DFT results

DFT-LDA gives a 2D form of Ge2Bi3SbTe8 (Pm) (1 layer) (remark: doubtful: it includes the strain energy of another functional's geometry) a formation energy of -0.11 eV/atom.

rev-vdW-DF2 gives a 2D form of TiPtSe2Te2 (Cm) (1 layer) a formation energy of -0.56 eV/atom.

SevenNet-l3i5 (machine-learned potential) predicts that MoGeSi (I4mm) has a formation energy of -0.30 eV/atom.

PBE+D3(BJ) gives InGaSe2 (P63mc) a formation energy of -0.49 eV/atom.

DFT (PBE) gives GaAlO3 (R3c) a formation energy of -2.41 eV/atom.

r2SCAN meta-GGA gives MgZnO2 (P3m1) (remark: doubtful: it includes the strain energy of another functional's geometry) a formation energy of -2.29 eV/atom.

r2SCAN meta-GGA gives La3Pb7 (Cmmm) a formation energy of -0.64 eV/atom.

LAK predicts that SnZn3O4 (Cm) (remark: doubtful: it includes the strain energy of another functional's geometry) has a formation energy of -1.58 eV/atom.

DFT (PBEsol) predicts that a 2D form of SnPtSe3S (remark: doubtful: it includes the strain energy of another functional's geometry) has a formation energy of -0.37 eV/atom.

r2SCAN+rVV10 gives Cu2InAlO4 (P-3m1) (remark: doubtful: it includes the strain energy of another functional's geometry) a formation energy of -1.73 eV/atom.

MACE-MPA-0 (machine-learned potential) gives Mg2CdO3 (Immm) a formation energy of -2.20 eV/atom.

PET-OMAD-S+D3(BJ) (machine-learned potential) gives a sheet of Bi2BrI5 (Cm) (1 layer) a formation energy of -0.73 eV/atom.

PET-OMat-S (machine-learned potential) predicts that MoSi3C4 (P3m1) has a formation energy of 0.02 eV/atom.

r2SCAN+rVV10 gives ScNbS2Se2 (P3m1) (remark: doubtful: it includes the strain energy of another functional's geometry) a formation energy of -1.19 eV/atom.

DFT (PBE) gives beta-germanium nitride (P63/m) (remark: doubtful: it includes the strain energy of another functional's geometry) a formation energy of 0.00 eV/atom. When Ge3N4 (phase not stated) is measured, the formation enthalpy is -15.1 kcal/mol, or -0.0935 eV/atom (298 K).

DFT (PBE) predicts that a 2D form of 3R-niobium diselenide (1 layer) (remark: doubtful: it includes the strain energy of another functional's geometry) has a formation energy of -0.84 eV/atom.

DFT (PBEsol) predicts that HgMg3S2Te2 (P3m1) has a formation energy of -0.85 eV/atom.

SevenNet-0+D3(BJ) (machine-learned potential) gives Mg2CdZnS4 (P3m1) a formation energy of -1.12 eV/atom.

PET-OMAD-S+D3(BJ) (machine-learned potential) gives a 2D form of WMo2S2Se4 (Cm) (1 layer) a formation energy of -0.63 eV/atom.

r2SCAN meta-GGA predicts that CaLiAs (P-62m) (remark: doubtful: it includes the strain energy of another functional's geometry) has a formation energy of -1.23 eV/atom.

DFT-LDA gives TaMoSe4 (C2/m) (remark: doubtful: it includes the strain energy of another functional's geometry) a formation energy of -0.74 eV/atom.

PET-OMat-S (machine-learned potential) gives CoIrNi2Si4 (P21/m) a formation energy of -0.54 eV/atom.

PET-MAD-S 1.6+D3(BJ) (machine-learned potential) predicts that Zn4Zr2SiGeN8 (P1) has a formation energy of -0.90 eV/atom.

DFT (PBEsol) gives TiPd2PtSi3Ge (Pm) a formation energy of -0.54 eV/atom.